F on O's site in rutile TiO2 in P42/mnm (charge 0, spin 1/2, about Cs symmetry, nucleus: Ti with 6 O at 1.91 to 2.03 Å, 3.54 Å from the atom with the most spin) was studied in HSE06 hybrid DFT (remark: not checked against measurements), where its e²qQ/h of ⁴⁷Ti equals -15.9 MHz and its electric field gradient asymmetry parameter equals 0.39.